Simulation summary

Q: What does DFT (PBEsol) give for Ga₂NiHf₆ in P6̄2m, no. 189?
A: The volume is 18.6 Å³ per atom.

Task: estimate the hybrid DFT (HSE06) result for AuSrO₂ in C2/m, no. 12 (-1.5% axial strain in the [010] direction).
Answer: volume 15.8 Å³ per atom